Calculations on the gas-phase dissociative ionization e⁻ + Fe(chd)(CO)3 → Fe(chd)(CO)2 + CO⁺ + 2 e⁻ (chd: 1,3-cyclohexadiene) with r2SCAN-D4//ωB97X-D3(BJ) (remark: not checked against measurements; the double hybrid and the other functionals disagree; a ground state's spin is unsure) yield a thermodynamic threshold energy at 0 K of 16.05 eV.
Calculations on gaseous CF3C(O)CHC(CF3)OSiH2SiH3 with ωB97X-D3(BJ) yield a permanent dipole moment of 0.72 D.
With DFT-HSE06, we obtain for a Ba-on-Al substitution (Ba<sub>Al</sub>) in CuAu-ordered GaAlAs<sub>2</sub> (ordered alloy) (remark: not checked against measurements) an E<sub>ZPL</sub> (electron capture, initial charge 0) of 1.10 eV, a Franck–Condon relaxation energy on electron trapping by the 0 charge state of 0.32 eV, an average phonon energy ⟨ħω⟩ for electron trapping at a defect of charge 0 of 18 meV, a classical barrier height E<sub>b</sub> for radiationless electron capture at defect charge 0 of 0.48 eV, a peak photon energy emitted if electron capture by the 0 charge state is radiative of 0.78 eV and a full width at half maximum of the emission band at 300 K for electron capture at charge 0 of 0.31 eV.
With r2SCAN on HSE06 geometries, we obtain for a Ni-on-Si substitution (Ni<sub>Si</sub>) in sinoite (Si<sub>2</sub>N<sub>2</sub>O) (charge +1, spin 5/2, about C1 symmetry, nucleus: N with 2 Si at 1.75 Å and 1 Ni at 1.85 Å, 1.85 Å from the atom with the most spin) (remark: in a test radical the isotropic part was over 25% off the all-electron value) a ¹⁴N Fermi contact hyperfine constant of 13.6 MHz and a ¹⁴N dipolar HFCC A<sub>dip</sub> (A∥ = A<sub>iso</sub> + 2A_dip) of 4.56 MHz.